- tetragonal MgCdS2 [No. 115], Au atom occupying a Mg lattice site, substitution level 1/8: PBEsol+D3(BJ) (remark: doubtful: it includes the strain energy of another functional's geometry) energy of substitution 4.18 eV
- tetragonal ScHfPd6 [No. 123], Ni atom occupying a Pd lattice site (next to 4 Hf and 8 Pd), substitution level 1/24: hybrid DFT (HSE06) energy of substitution 0.89 eV
- trigonal CoAl6Si2 [No. 157], In atom occupying a Si lattice site, substitution level 1/12: DFT (LDA) (remark: doubtful: it includes the strain energy of another functional's geometry) energy of substitution 0.83 eV
- wolframite-type InVO4 [P2/c], Zn substituting for In, 1 in 4: DFT-PBEsol energy of substitution 2.21 eV
- Hf2Zr2C3 [P-1], N substituting for C (next to 3 Hf and 3 Zr), 1 in 12: hybrid DFT (HSE06) (remark: doubtful: it includes the strain energy of another functional's geometry) energy of substitution -1.77 eV
- Ga4BP5 [I-4m2], Sb substituting for P (site 2 of 3), 1 in 25: hybrid DFT (HSE06) (remark: doubtful: it includes the strain energy of another functional's geometry) energy of substitution 0.78 eV
- tetragonal Ti4O5 [No. 87], Cd atom occupying a Ti lattice site, substitution level 1/16: hybrid DFT (HSE06) (remark: doubtful: the cell isn't fully relaxed) energy of substitution 3.73 eV
- tetragonal BaTiO3, Sr atom occupying a Ba lattice site, substitution level 1/8: r²SCAN+rVV10 energy of substitution -0.12 eV
- tetragonal CdAs2 [No. 98], Ru atom occupying a Cd lattice site, substitution level 1/8: hybrid DFT (HSE06) (remark: doubtful: it includes the strain energy of another functional's geometry) energy of substitution 1.81 eV
- trigonal Ba3Zr2TaO9 [No. 164], N atom occupying an O lattice site (next to 2 Zr), substitution level 1/18: hybrid DFT (HSE06) (remark: doubtful: it includes the strain energy of another functional's geometry) energy of substitution 2.63 eV
- hexagonal Sc2RhGa3 [No. 194], Cd atom occupying a Ga lattice site, substitution level 1/18: DFT (r2SCAN) energy of substitution 1.10 eV
- tetragonal PtNi3Ge2 [No. 99], Ga atom occupying a Ge lattice site (next to 5 Ni and 4 Pt), substitution level 1/8: PET-OMat-S (machine-learned potential) energy of substitution -0.21 eV